First-principles data

We ran HSE on the (11-20) surface of Mo2Ru3Ni [P3m1] (4.1 Å film) and found that its density of states within about 0.2 eV of the Fermi level is 0.667 states/eV per atom.
When Na4AlGa3P4H4 [Cm, #8] is calculated with GGA-PBEsol, the volume is 17.0 Å³ per atom.
When an As-on-Ge substitution in Ru4GeSi3 [P4/mmm, #123] (1-in-4 replacement) is calculated with BEEF-vdW (remark: doubtful: it includes the strain energy of another functional's geometry), the substitution energy is 0.66 eV.
When a neutral Pt antisite on the In site in intermetallic ZrPtIn [F-43m, #216] (24-atom simulation cell, with respect to the elemental phases) is calculated with PBEsol+SOC, the formation energy is 0.82 eV.